DFT results

Q: What does HSEsol give for Pt6InAl (P4/mmm)?
A: The computed E$_{gap}$ is 0.0 eV.

Task: estimate the HSE06+D3(BJ) result for C$_8$H$_6$Se$_2$ (P2$_1$/c, monoclinic) (at a pressure of 6 GPa).
Answer: computed E$_{gap}$ 2.7 eV

Q: What does r2SCAN+D3(BJ) give for C$_{16}$H$_{10}$HgN$_4$O$_2$ (P-1, triclinic) (at a pressure of 1.5 GPa)?
A: The computed E$_{gap}$ is 1.9 eV.

Q: What does WC give for Co1 Ni5 S8 (F-43m, cubic) (+2.4% strain applied along the [110] axis)?
A: The computed E$_{gap}$ is 0.0 eV.